Computed values

InGa3N3Sb (Cm), +2.4% biaxial strain in the (001) plane by r²SCAN -> maximum distance from In to its first-shell neighbors 2.450 Å, strain perpendicular to the (001) plane -2.625 %
CNNbY (No. 187) by PET-MAD-S 1.6 (machine-learned potential) -> enthalpy of formation -1.07 eV atom⁻¹
C₂H₆Hg₂O₆S₂ (No. 15), pressure: 6 GPa by r²SCAN+D3(BJ) -> volume per atom 10.3 Å³ per atom
CSc₂SnZn (No. 123) by PBEsol -> softest optical mode frequency at q = 0 (negative if unstable) 59.55 cm^-1
Pb₅Se₂Sn₂Te₅ (No. 160) by r²SCAN (remark: doubtful) -> conduction-band effective mass 0.14 m_0
In4Ga3AlSb8 (P-4m2) by r²SCAN (remark: doubtful: the gap is so narrow that the bands may be inverted) -> conduction-band effective mass 0.02 m_0
TaNbO4 (Pmn21) by MACE-MPA-0 (machine-learned potential) -> softest optical mode frequency at q = 0 (negative if unstable) 66.66 cm^-1
As₂Ga₂In₅Sb₅ (No. 160) by PET-OMat-S (machine-learned potential) -> second-order elastic constant C44 18.27 GPa, Poisson's ratio (Voigt–Reuss–Hill average) 0.283, Vickers hardness (empirical model) 3.111 GPa, vL (polycrystal) 3.572 km s⁻¹, transverse acoustic velocity vT in polycrystalline form 1.965 km s⁻¹, Debye temperature from elastic constants 203.8 K